DFT results

PET-OMAD-S+D3(BJ) (machine-learned potential) run on 3R-WS2 (space group R3m), -4.5% equibiaxial strain in (0001) finished: ΔE vs. the undeformed cell = 76.01 meV/atom, mean in-plane stress (negative in compression) = -17.52 GPa